Calculated properties

## mercury(II) selenide (HgSe) (#154), (10-10) surface plane, thickness t = 12.4 Å
DFT (PBE) results
⟨dNN⟩: 2.501 angstrom
extent of the slab's atomic coordinates along the surface normal: 13.75 angstrom
min. internuclear distance: 2.486 angstrom